rhombohedral PdNi$_{3}$Se$_{6}$ [R3], neutral selenium vacancy (site 2 of 2), 30-atom cell, from the pure elements / vdW-DF (remark: doubtful: it includes the strain energy of another functional's geometry) / formation energy E$_{f}$ 0.38 eV
Sc6ZnGeN8 [P-42m], neutral Zn-on-Sc antisite (site 3 of 3), 32-atom cell, from the pure elements / r2SCAN meta-GGA / formation energy E$_{f}$ 5.17 eV
tetragonal La$_{7}$Bi$_{3}$N$_{2}$ [I4/mmm], neutral bismuth-on-lanthanum antisite (site 1 of 3), 24-atom cell, from the pure elements / WC (remark: doubtful: it includes the strain energy of another functional's geometry) / formation energy E$_{f}$ 0.54 eV
rhombohedral K$_{8}$Na$_{3}$Tl$_{13}$ [R$\bar{3}$m], neutral potassium vacancy (16-fold site), 24-atom cell, from the pure elements / r2SCAN meta-GGA / formation energy E$_{f}$ 1.03 eV